Calculated properties

Calculations on InGaZnO4 (R3m) containing 3.1×10²¹ cm⁻³ of Zr_Ga defects (25% of Ga sites) (crystal with Ga and Zn in separate layers, periodic array of neutral dopants, at the undoped r2SCAN lattice, no spin-orbit coupling) with TASK on r2SCAN geometries (remark: not checked against measurements) yield an EF − EC (rigid-band approximation, undoped host at the same electron concentration) of 1.899 eV and a Fermi-level density of states N(EF) for the same number of electrons in rigid host bands of 3.3e+21 per eV per cm³.

With DFT-r2SCAN, we obtain for F-substituted SnO2 (P42/mnm, O-site dopant fraction x = 2.08%, N_F = 1.1×10²¹ cm⁻³) (periodic array of neutral dopants, at the undoped r2SCAN lattice, no spin-orbit coupling) (remark: not checked against measurements) a Fermi level position above the CBM (pristine host, same electron density, compensating jellium) of 1.297 eV.